compound; symmetry; functional; result; observed
rocksalt zinc oxide; Fm-3m, #225; PBEsol; ρ 6.97 g/cm3; density = 6.91 g/cm³ (rock salt)
Li8Ca3MgF16; Pmm2, #25; r2SCAN; "ρ 2.91 g/cm3; energy above the lowest-energy combination of other phases 28 meV atom⁻¹; cohesive energy (E_coh) 4.80 eV atom⁻¹"; -
LiSrP; P63/mmc, #194; r2SCAN+rVV10; "ρ 3.16 g/cm3; energy above the lowest-energy combination of other phases -71 meV atom⁻¹; cohesive energy (E_coh) 3.54 eV atom⁻¹"; -
C2ON2; Cmcm, #63; r2SCAN+rVV10; "ρ 1.99 g/cm3; energy above the lowest-energy combination of other phases 466 meV atom⁻¹; cohesive energy (E_coh) 5.54 eV atom⁻¹"; -
PtCuBe2; Fm-3m, #225; PBEsol; "ρ 10.99 g/cm3; DOS(EF) 0.30 per eV per atom"; -
PdSiAs; P213, #198; r2SCAN; "ρ 6.60 g/cm3; energy above the lowest-energy combination of other phases 231 meV atom⁻¹; cohesive energy (E_coh) 4.05 eV atom⁻¹; DOS(EF) 0.66 per eV per atom"; -
Cs3InP2; Ibam, #72; r2SCAN+rVV10; "ρ 4.30 g/cm3; energy above the lowest-energy combination of other phases -8 meV atom⁻¹; cohesive energy (E_coh) 2.55 eV atom⁻¹"; -
Na4CdP2; R-3m, #166; r2SCAN+rVV10; "ρ 2.44 g/cm3; energy above the lowest-energy combination of other phases 19 meV atom⁻¹; cohesive energy (E_coh) 2.29 eV atom⁻¹"; -
K3SrNiGe; P4/nmm; r2SCAN; "ρ 2.00 g/cm3; energy above the lowest-energy combination of other phases 54 meV atom⁻¹; cohesive energy (E_coh) 2.37 eV atom⁻¹; DOS(EF) 0.65 per eV per atom"; -
MgAlSiN3; P21; PBEsol; ρ 3.17 g/cm3; -
CsGeF3; R3m, #160; r2SCAN; "ρ 4.09 g/cm3; energy above the lowest-energy combination of other phases 98 meV atom⁻¹; cohesive energy (E_coh) 4.06 eV atom⁻¹"; -
RbSrAs; Pnma, #62; r2SCAN+rVV10; "ρ 3.91 g/cm3; cohesive energy (E_coh) 2.94 eV atom⁻¹"; -
SiS2-type beryllium iodide; -; r2SCAN+rVV10; "ρ 4.28 g/cm3; cohesive energy (E_coh) 2.90 eV atom⁻¹"; "density = 4.325 g/cm³ (orthorhombic, 298 K); BeI2 (phase not stated): cohesive energy = 165.6 kcal/mol (298 K)"
SnI2·3H2O; C2, #5; rev-vdW-DF2; ρ 3.12 g/cm3; -
ThMn2Ge2; I4/mmm, #139; r2SCAN; "ρ 8.58 g/cm3; energy above the lowest-energy combination of other phases -126 meV atom⁻¹; cohesive energy (E_coh) 4.63 eV atom⁻¹; DOS(EF) 0.26 per eV per atom"; -
Mg3Hg2In; Pmma, #51; PBEsol; "ρ 7.76 g/cm3; DOS(EF) 0.31 per eV per atom"; -
NaLi2InP2; I-42d, #122; r2SCAN+rVV10; "ρ 2.96 g/cm3; energy above the lowest-energy combination of other phases 41 meV atom⁻¹; cohesive energy (E_coh) 2.97 eV atom⁻¹"; -
Li2CuAs; P63/mmc, #194; r2SCAN; "ρ 4.28 g/cm3; energy above the lowest-energy combination of other phases -15 meV atom⁻¹; cohesive energy (E_coh) 3.07 eV atom⁻¹; DOS(EF) 0.08 per eV per atom"; -
Sc2OsAg2; I4/mmm, #139; PBEsol; "ρ 9.55 g/cm3; DOS(EF) 0.50 per eV per atom"; -
Li4BaCu2; P4/mmm; r2SCAN; "ρ 3.27 g/cm3; energy above the lowest-energy combination of other phases 103 meV atom⁻¹; cohesive energy (E_coh) 2.22 eV atom⁻¹; DOS(EF) 0.43 per eV per atom"; -
Cs2CuGeBr2Cl4; I4/mmm, #139; r2SCAN+rVV10; "ρ 4.38 g/cm3; energy above the lowest-energy combination of other phases 25 meV atom⁻¹; cohesive energy (E_coh) 3.21 eV atom⁻¹; DOS(EF) 0.13 per eV per atom"; -
AuHgP; F-43m, #216; r2SCAN+rVV10; "ρ 11.71 g/cm3; cohesive energy (E_coh) 2.34 eV atom⁻¹; DOS(EF) 0.29 per eV per atom"; -
NiCuZn; Pmm2, #25; r2SCAN; "ρ 8.98 g/cm3; energy above the lowest-energy combination of other phases 32 meV atom⁻¹; cohesive energy (E_coh) 3.48 eV atom⁻¹; DOS(EF) 0.32 per eV per atom"; -
MgCd(SCN)4; Pc, #7; r2SCAN; "ρ 1.88 g/cm3; energy above the lowest-energy combination of other phases 272 meV atom⁻¹; cohesive energy (E_coh) 4.67 eV atom⁻¹"; -
strontium hydride chloride; P4/nmm, #129; r2SCAN+rVV10; "ρ 3.57 g/cm3; energy above the lowest-energy combination of other phases -55 meV atom⁻¹; cohesive energy (E_coh) 3.75 eV atom⁻¹"; density = 3.52 g/cm³ (PbFCl type)
NdB2N2Br3; Pma2, #28; r2SCAN+rVV10; "ρ 4.34 g/cm3; energy above the lowest-energy combination of other phases 41 meV atom⁻¹"; -
zinc-blende CdS; F-43m; r2SCAN; "ρ 4.73 g/cm3; energy above the lowest-energy combination of other phases -414 meV atom⁻¹; cohesive energy (E_coh) 2.82 eV atom⁻¹"; "density = 4.82 g/cm³ (cubic); CdS (P63mc): cohesive energy = 2.84 eV per atom (heats of formation)"
RbLuI3; P63/mmc, #194; r2SCAN+rVV10; "ρ 5.34 g/cm3; energy above the lowest-energy combination of other phases 108 meV atom⁻¹; cohesive energy (E_coh) 3.37 eV atom⁻¹; DOS(EF) 0.34 per eV per atom"; -
PbLuInS4; Pnma, #62; r2SCAN; "ρ 6.44 g/cm3; cohesive energy (E_coh) 4.35 eV atom⁻¹"; -
ordered Ag2I0.5Cl2.5; C2/m, #12; r2SCAN+D4; ρ 5.23 g/cm3; -
Cs2NaCoF6; Fm-3m; r2SCAN+rVV10; "ρ 4.80 g/cm3; energy above the lowest-energy combination of other phases 12 meV atom⁻¹; cohesive energy (E_coh) 4.11 eV atom⁻¹"; -
Li5NiCuSi2; P3m1, #156; r2SCAN; "ρ 3.19 g/cm3; energy above the lowest-energy combination of other phases 71 meV atom⁻¹; cohesive energy (E_coh) 3.11 eV atom⁻¹; DOS(EF) 0.31 per eV per atom"; -